DFT results

Compound  Symmetry  System  Functional  Theoretical HOMO-LUMO gap [eV]
rhombohedral Ge9Si  R3m, no. 160  Al at the Si position, substitution level 1/4  LDA  0.000